crystal; space group; case; theory; result
(010) orthorhombic BaCu₂Se₂ surface; -; thickness t = 8.3 Å; HSE06; "mean distance to the nearest neighbour 2.582 Å; distance between the film's outermost nuclei 6.805 Å; shortest distance between two atoms 2.418 Å"
(100) tetragonal CoPdSi surface; P4/nmm; thickness t = 3.5 Å; r2SCAN; "density of states within about 0.2 eV of the Fermi level 0.571 states/eV per atom; spin polarisation near the Fermi level -24.41 %; largest spin moment on one atom 1.598 μB"